Calculated properties

In4As3P (P-43m), +2.25% uniaxial strain along [001]; DFT (PBE); D_calc: 5.151 g/cm^3; mean nearest-neighbour (NN) spacing: 2.633 Å; d_min(In–first shell): 2.610 Å; longest In bond length in the first coordination shell: 2.672 Å; mean ε_trans: -0.768 %
B3 In1 N2 P2 (Cm, No. 8); rev-vdW-DF2; D_calc: 4.359 g/cm^3; mean nearest-neighbour (NN) spacing: 1.782 Å; unit cell dimension a: 11.70 Å; unit-cell parameter b: 3.139 Å; c: 5.501 Å; β (conventional cell): 116.6 deg
Al2 Hg1 S4 (P-42m, No. 111); DFT (PBE); D_calc: 3.908 g/cm^3; mean nearest-neighbour (NN) spacing: 2.331 Å; unit cell dimension a: 5.250 Å; c: 5.902 Å; mean distance between the aluminum site and the 4 closest atoms: 2.291 Å; vs experiment: Al2 Hg1 S4 (tetragonal, chalcopyrite type, I-4): density 4.11 g/cm³ (X-ray density)
Sr3Ru2O5Br2 (I4/mmm); DFT (PBEsol); D_calc: 5.832 g/cm^3; mean nearest-neighbour (NN) spacing: 2.329 Å; unit cell dimension a: 3.960 Å; mean distance between the ruthenium site and the 5 closest atoms: 1.987 Å
Cd3PAs (Cmme); DFT (PBE); D_calc: 5.702 g/cm^3; mean nearest-neighbour (NN) spacing: 2.725 Å; unit cell dimension a: 8.782 Å; unit-cell parameter b: 9.188 Å; c: 6.397 Å; mean radius of the first coordination shell around the cadmium site: 2.865 Å
Ni3 Pt1 (Cmmm, No. 65); DFT (PBEsol); D_calc: 13.12 g/cm^3; mean nearest-neighbour (NN) spacing: 2.541 Å; unit cell dimension a: 5.090 Å; unit-cell parameter b: 7.089 Å; c: 2.603 Å; mean distance between the platinum site and the 12 closest atoms: 2.552 Å
Be1 Bi2 O6 Ti1 (P4mm, No. 99); PBE+D3(BJ); D_calc: 7.868 g/cm^3; mean nearest-neighbour (NN) spacing: 1.892 Å; unit cell dimension a: 5.151 Å; c: 4.542 Å; mean distance between the beryllium site and the 5 closest atoms: 1.827 Å
Co2 Ti2 Zr1 (I4/mmm, No. 139); DFT (PBEsol); D_calc: 6.519 g/cm^3; mean nearest-neighbour (NN) spacing: 2.459 Å; unit cell dimension a: 3.792 Å; c: 10.80 Å; mean distance between the titanium site and the 5 closest atoms: 2.401 Å
SnGe3Cl8 (P-6m2); rev-vdW-DF2; D_calc: 3.009 g/cm^3; mean nearest-neighbour (NN) spacing: 2.758 Å; unit cell dimension a: 3.782 Å; c: 27.63 Å; mean distance between the chlorine site and the 3 closest atoms: 2.758 Å
cubic Mn3Ga (Fm-3m), +1% biaxial strain in the (001) plane; DFT (PBE) (remark: not the ground state); D_calc: 8.162 g/cm^3; mean nearest-neighbour (NN) spacing: 2.494 Å; d_min(Mn–first shell): 2.494 Å; longest Mn bond length in the first coordination shell: 2.494 Å; lattice strain perpendicular to the (001) planes: -1.675 %; vs experiment: unstrained Mn3Ga (tetragonal, I4/mmm): density 7184 kg/m³ (300 K, from X-ray cell)
Bi1 Ga1 In2 O6 (R3, No. 146); DFT (PBEsol); D_calc: 7.968 g/cm^3; mean nearest-neighbour (NN) spacing: 2.076 Å; unit cell dimension a: 5.515 Å; c: 14.35 Å; mean distance between the bismuth site and the 6 closest atoms: 2.369 Å
MgCdS2 (P4/mmm); DFT (r2SCAN); D_calc: 4.356 g/cm^3; mean nearest-neighbour (NN) spacing: 2.674 Å; unit cell dimension a: 3.782 Å; c: 5.353 Å; mean distance between the cadmium site and the 6 closest atoms: 2.675 Å
Si1 Ti1 (I-4m2, No. 119); DFT (PBE); D_calc: 3.943 g/cm^3; mean nearest-neighbour (NN) spacing: 2.516 Å; unit cell dimension a: 4.843 Å; c: 2.728 Å; mean distance between the titanium site and the 6 closest atoms: 2.586 Å; vs experiment: Si1 Ti1 (orthorhombic, Pnma): density 4.32 g/cm³ (theoretical density)
Ba2 Sn1 Te4 (I4/mmm, No. 139); DFT (PBEsol); D_calc: 5.495 g/cm^3; mean nearest-neighbour (NN) spacing: 3.003 Å; unit cell dimension a: 5.645 Å; c: 17.14 Å; mean distance between the tin site and the 6 closest atoms: 2.863 Å
AlNbRu2 (P4/mmm); DFT (PBE); D_calc: 9.041 g/cm^3; mean nearest-neighbour (NN) spacing: 2.669 Å; unit cell dimension a: 3.114 Å; c: 6.099 Å; mean distance between the aluminum site and the 8 closest atoms: 2.659 Å
vacancy-ordered double perovskite Cs2SnCl6 (Fm-3m, No. 225), (001) biaxial strain, ε = +2%; DFT (PBE); D_calc: 3.141 g/cm^3; mean nearest-neighbour (NN) spacing: 2.773 Å; d_min(Cs–first shell): 3.807 Å; longest Cs bond length in the first coordination shell: 3.875 Å; lattice strain perpendicular to the (001) planes: -1.874 %
rock-salt ZrN (Fm-3m, No. 225), ε_[001] = +2%, uniaxial; DFT (PBEsol); D_calc: 7.312 g/cm^3; mean nearest-neighbour (NN) spacing: 2.269 Å; d_min(Zr–first shell): 2.269 Å; longest Zr bond length in the first coordination shell: 2.321 Å; mean ε_trans: -0.311 %; vs experiment: unstrained ZrN (rocksalt, Fm-3m): density 7.3 g/cm³ (X-ray density)
B2 In1 N3 (P3m1, No. 156); DFT (PBEsol); D_calc: 5.706 g/cm^3; mean nearest-neighbour (NN) spacing: 1.623 Å; unit cell dimension a: 2.847 Å; c: 14.80 Å; mean distance between the indium site and the 4 closest atoms: 2.059 Å
ZrGeO4 (I41/a); DFT (PBE); D_calc: 5.863 g/cm^3; mean nearest-neighbour (NN) spacing: 1.855 Å; unit cell dimension a: 4.912 Å; c: 10.70 Å; mean distance between the zirconium site and the 8 closest atoms: 2.224 Å; vs experiment: a = 4.87, c = 10.57 Å (scheelite type)
CaMnO2 (C2/m); DFT (PBE); D_calc: 4.227 g/cm^3; mean nearest-neighbour (NN) spacing: 2.295 Å; unit cell dimension a: 5.705 Å; unit-cell parameter b: 3.303 Å; c: 5.635 Å; β (conventional cell): 110.0 deg
SrMgTe2 (P4/mmm); DFT (r2SCAN); D_calc: 4.653 g/cm^3; mean nearest-neighbour (NN) spacing: 3.199 Å; unit cell dimension a: 4.523 Å; c: 6.403 Å; mean distance between the tellurium site and the 6 closest atoms: 3.200 Å
Ti2PdCoSi4 (Pm); DFT (PBEsol); D_calc: 5.428 g/cm^3; mean nearest-neighbour (NN) spacing: 2.363 Å; unit cell dimension a: 5.389 Å; unit-cell parameter b: 3.575 Å; c: 5.930 Å; β (conventional cell): 90.48 deg
Al1 In1 O6 Sc2 (R3, No. 146), ordered R3 structure with 77% unlike-atom pairs; DFT (PBE); D_calc: 4.776 g/cm^3; mean nearest-neighbour (NN) spacing: 1.997 Å; unit cell dimension a: 5.278 Å; c: 28.34 Å
Ce1 O1 Se1 (F-43m, No. 216); DFT-LDA; D_calc: 6.618 g/cm^3; mean nearest-neighbour (NN) spacing: 2.676 Å; unit cell dimension a: 6.179 Å; mean distance between the selenium site and the 4 closest atoms: 2.676 Å